Calculated properties

Formula	Symmetry	System	Theory	Result
Li2HgAl2S5	C2	P on S's site	the study of a defect (r2SCAN, against HSE06's band edges)	E_f(defect) at E_F = (E_V + E_C)/2 for the most favorable chemical potentials 2.00 eV
BiInO3	Pna21	interstitial Na	the study of a defect (r2SCAN, against HSE06's band edges, with one trapped carrier's self-interaction removed)	E_f(defect) at E_F = (E_V + E_C)/2 for the most favorable chemical potentials 2.47 eV; sodium interstitial defect formation energy relative to the pure element, with the Fermi level at midgap 0.65 eV
LaZnSbO	P4/nmm	interstitial hydrogen	the study of a defect (r2SCAN, against HSE06's band edges)	E_f(defect) at E_F = (E_V + E_C)/2 for the most favorable chemical potentials 1.76 eV
MgGa2SiAs4	I-42m	Ge on As's site	the study of a defect (r2SCAN, against HSE06's band edges, with one trapped carrier's self-interaction removed)	E_f(defect) at E_F = (E_V + E_C)/2 for the most favorable chemical potentials 1.12 eV
ZnCrO4	I-4	phosphorus at the chromium position	the study of a defect (r2SCAN+rVV10, against HSE06's band edges, with one trapped carrier's self-interaction removed)	E_f(defect) at E_F = (E_V + E_C)/2 for the most favorable chemical potentials 0.72 eV; E_peak of the acceptor emission 0.58 eV
GaAlTe2	R3m	interstitial H	the study of a defect (r2SCAN+rVV10, against HSE06's band edges)	E_f(defect) at E_F = (E_V + E_C)/2 for the most favorable chemical potentials 0.87 eV
LiAgGa2O4	P6_3/mmc	zinc at the gallium position	the study of a defect (r2SCAN, against HSE06's band edges, with one trapped carrier's self-interaction removed)	E_f(defect) at E_F = (E_V + E_C)/2 for the most favorable chemical potentials 0.56 eV
Ca2Zn2As2Te	R-3m	interstitial hydrogen	the study of a defect (r2SCAN, against HSE06's band edges)	E_f(defect) at E_F = (E_V + E_C)/2 for the most favorable chemical potentials 1.76 eV